Calculated properties

At the ωB97M-V//ωB97X-D3(BJ) level, gaseous GeH2(OH2) (name: aquadihydridogermanium) shows a Ge 4p weight in the excess-electron MO of the fragmented anion of 100 % and a ⟨r²⟩^(1/2) of the extra electron's orbital in the dissociated anion of 2.0 Å.